DFT results

Compound & Space group & Theory & Remark & Result & measured \\
\hline
tetragonal TaSi2 & I4/mmm & DFT-r2SCAN & - & density 9.05 g/cm³; energy relative to the most stable decomposition products 82 meV atom⁻¹; E_coh per atom 6.14 eV/atom; total DOS at the Fermi energy 0.26 per eV per atom & TaSi2 (P6222): density = 9.2 g/cm³ \\
cubic PtZnSn & F-43m & DFT-PBE & - & mean atomic volume 20.2 Å3/atom & - \\
hexagonal MgThN2 & P63/mmc & DFT-r2SCAN & - & magnetization M 0.00 μ_B/atom & - \\
Ba3Lu2O5Te & P4/mmm & DFT-r2SCAN & without LO-TO splitting & highest optical phonon frequency at Γ 702 cm⁻¹ & - \\